According to HSE06, monoclinic AsCu6PS8 (space group Pm) (remark: doubtful: it includes the strain energy of another functional's geometry) has a mixing energy relative to Cu3PS4 and Cu3AsS4 in the Pmn21 structure of 0.018 meV/atom.